Simulation summary

Calculations on Y2PdInSi4 (P4/mmm, no. 123) with DFT-PBE yield an E_f of -0.36 eV/atom.
Calculations on Pb2SSe (R-3m) with WC (remark: doubtful: it includes the strain energy of another functional's geometry) yield an E_f of -0.53 eV/atom.